Computed values

Task: estimate the PET-OMAD-S (machine-learned potential) result for Ta3Mo (space group Fm-3m).
Answer: mean atomic volume 16.9 Å3/atom

Task: estimate the PBEsol result for Hf₂Zr₂CN (space group No. 65).
Answer: mean atomic volume 15.8 Å3/atom

Q: What does PBEsol give for BaNiF₆ (space group No. 166)?
A: The mean atomic volume is 13.3 Å3/atom.

Q: What does r2SCAN give for Hf₂TaMoNb₂ (space group No. 74)?
A: The mean atomic volume is 18.9 Å3/atom.